DFT results

crystal, case, method, remark, "infrared intensity I⊥ (per cell, field perpendicular to the surface plane) [km/mol]"
α-cristobalite SiO2(101) slab bearing 4.9 single silanols (≡Si-OH) per square nanometer of surface, "band of the bend of OH bonded to Si (2 modes per cell) at the reacting site before the step Y-O-H* + HfCl4 → Y-O-HfCl3* + HCl (earlier: YCp3 binds at O-H and loses Cp as CpH, then H2O replaces the grafted group's Cp with OH, releasing CpH (twice)), 1.6 nm² supercell", rev-vdW-DF2, "not checked against measurements; one OH had gained or lost an atom beforehand, which the equation doesn't show", 43